According to DFT-r2SCAN, ZrAgGa (Amm2) has an average volume per atom of 18 Å³/atom.

At the LAK level, PdIn2 (P4/mmm) shows an average volume per atom of 23 Å³/atom.

At the mBEEF level, TaPtAl (F-43m) (uniaxial strain ∥ [110]: -3.6%) shows an average volume per atom of 18 Å³/atom.

At the HSE06+D3(BJ) level, HfSn2S4Se2 (Cm) (-2.4% biaxial strain in the (001) plane) shows an average volume per atom of 22 Å³/atom.

According to PET-MAD-S 1.6 (machine-learned potential), SnSi2 (I41/amd) (-0.8% biaxial strain in the (110) plane) has an average volume per atom of 24 Å³/atom.

According to DFT-HSE06, ordered K1.5Rb0.5AuP (Pm) has an average volume per atom of 29 Å³/atom.

At the DFT-PBEsol level, MoP2 (molybdenum diphosphide) (P-6m2) shows an average volume per atom of 16 Å³/atom.

According to DFT-r2SCAN, MoAgNi2 (Pmm2) has an average volume per atom of 13 Å³/atom.